{"formula": "wurtzite-type GaN with beryllium substituted on 25% and germanium on 25% of the cation sites", "case": "fully relaxed Ga24Be12Ge12N48 supercell, one special quasi-random structure", "xc": "r2SCAN meta-GGA", "remark": "not checked against measurements", "static dielectric constant in the c-plane, strain-clamped": 10.12, "low-frequency dielectric constant for E ∥ c, clamped cell": 11.09}
{"formula": "single lead adatom on a bare GaN(10-10) surface", "xc": "rev-vdW-DF2", "remark": "the same calculation in r2SCAN+rVV10 missed its lab check on barriers; assumes that the spin changes freely along the path", "minimum activation energy for surface diffusion by hopping [eV]": 0.340, "second-lowest directional hopping barrier for surface diffusion [eV]": 1.258}
{"formula": "Ga-Zn-O in the amorphous phase (Ga:Zn at. ratio 2:1)", "case": "O atom (bonded to 2 Ga and 1 Zn at 1.84 to 1.94 Å), quenched structure 3, no defects", "xc": "r2SCAN with semicore states", "remark": "such values missed their lab check; a learned potential made the glass", "¹⁷O quadrupole coupling C_Q (eQV_zz/h) [MHz]": 6.16}
{"formula": "Ru(tmm)(CO)3 adsorbed on Ru(10-15) precovered with 8.9 O per nm²", "case": "1.69 nm² cell, tmm: trimethylenemethane", "xc": "rev-vdW-DF2", "remark": "this method missed its lab check on clean surfaces; the layer rearranges into a higher form than its reference, and a lower one may exist; an adsorbed state may be short-lived; the layer has a lower arrangement that the search missed; the search may have missed a lower arrangement of the layer", "binding energy to the surface (negative if bound) [eV]": -2.91}